Simulation summary

When ZnS (phase not stated) is measured, the hole mass is 0.59 m_e. Calculations on 15R-ZnS (R3m) with WC yield an orientationally averaged effective hole mass (harmonic average) of 0.409 m_e.
Calculations on Sc$_3$Ni$_2$Cd (P4/mmm) with HSE06 yield a frequency of the lowest Γ-point optical mode (negative values denote imaginary frequencies) of 79.22 cm^-1.
With r2SCAN, we obtain for FeNi2Se4 (C2/m) (spins parallel) (remark: doubtful: it relaxed to a cell whose proportions differ from the given one's by over 8%) a V/N of 17.8 Å^3/atom.
With PBEsol, we obtain for CdPb$_2$ZnO$_4$ (Imm2) a CBM effective mass of 0.27 m_e.